{"compound": "alpha-Al2O3", "space_group": "R-3c", "system": "N on O's site next to Y on Al's site, charge 0, spin 1/2, about C1 symmetry, nucleus: Al with 5 O at 1.86 to 2.00 Å and 1 N at 1.88 Å, 1.88 Å from the atom with the most spin", "method": "r²SCAN on HSE06 geometries", "remark": "the isotropic part lacks core polarization", "isotropic ²⁷Al hyperfine coupling a [MHz]": -31.0, "axial ²⁷Al hyperfine coupling b (A∥ = a + 2b) [MHz]": 0.49}
{"compound": "wurtzite AlN", "system": "Pd replacing Al (Pd_Al), charge -2, spin 1/2, about Cs symmetry, nucleus: Al with 4 N at 1.89 Å, 5.04 Å from the atom with the most spin", "method": "HSE06", "remark": "the isotropic part lacks core polarization", "isotropic ²⁷Al hyperfine coupling a [MHz]": 10.2, "axial ²⁷Al hyperfine coupling b (A∥ = a + 2b) [MHz]": 0.99}